compound  space group  case  functional  density [g/cm³]  mean distance to the nearest neighbour [Å]  lattice constant a [Å]  lattice constant b [Å]  lattice constant c [Å]  β of the conventional cell [°]
SnGeSeS  Cm  2 + 2 superlattice  DFT-PBEsol  5.345  2.605  5.740  5.697  11.49  90.83